Formula & Case & Functional & Remark & log10 of the site-normalised net rate (s⁻¹) at 250 °C, parallel reactions not considered & log10 of the site-normalised net rate (s⁻¹) at 400 °C, parallel reactions not considered & log10 of the site-normalised net rate (s⁻¹) at 550 °C, parallel reactions not considered \\
\hline
amorphous Si3N4 with 4.3 NH2 and 4.3 NH per nm² & reaction N-H* + MoO2Cl2 → N-MoO2Cl* + HCl at a full inhibitor layer of methanesulfonic acid (bound by MeSO3H + NH2* → CH3SO3* + NH3; 3.4 per nm²), less one molecule per cell,, 1.16 nm² cell, gas at 10 Pa & transition-state theory on r2SCAN+rVV10 & not checked against measurements; its edge-sharing tetrahedra may be unusually reactive; one patch of a glass that a learned potential made; the slab has a lower form; with estimated vibrations & -5.7 & -4.7 & -4.0 \\